First-principles data

MoMgO3 in P-1; r²SCAN; ΔHf -2.4 eV/atom
wurtzite boron arsenide in P6_3mc; r²SCAN; ΔHf -0.1 eV/atom
germanium selenide in Imm2; rev-vdW-DF2; ΔHf -0.3 eV/atom; vs experimental value: GeSe (Pnma): formation enthalpy -50.3 kJ/mol (298.15 K)
NdNi2GeSi in I4mm; r²SCAN; ΔHf -0.8 eV/atom